Computed values

| compound | symmetry | functional | result |
|---|---|---|---|
| GeSi$_2$As$_4$ | I-42m | r2SCAN meta-GGA | hole mass (in the ab plane) 0.23 m_e; hole mass (along c) 0.34 m_e |
| C$_2$H$_6$MnO$_6$S | Fddd | r2SCAN+U+rVV10 | electron density of states mass 2.8 m_e; effective density of conduction states at 300 K 1.2e+20 per cm³; distance to the next conduction band of its spin 0.06 eV; hole mass 23 m_e; hole density of states mass 16 m_e; effective density of valence states at 300 K 1.6e+21 per cm³ |
| C$_{14}$H$_{14}$Cl$_2$N$_4$Pb | P2/c | r2SCAN+rVV10 shifted to the HSE06 gap | onset of direct absorption at 1 per μm 2.92 eV; calculated onset above band gap 0.07 eV; onset of direct absorption at 10 per μm 3.60 eV; direct absorption at 589 nm 0.00 per μm; efficiency of an ideal solar cell 0.5 μm thick by direct absorption 4.0 % |
| K$_2$Al$_2$O$_7$H$_6$ | Aea2 | r2SCAN shifted to the HSE06 gap | refractive index at long wavelengths 1.50; electronic permittivity 2.25; refractive index at 589 nm 1.51; birefringence at long wavelengths 0.010; birefringence at 589 nm 0.010; Abbe number 72 |